{"formula": "ordered SnS1.5Te0.5", "sg": "R-3m", "case": "bismuth on the tellurium site, 1/4 substitution", "xc": "PBEsol", "substitution energy [eV]": 0.94}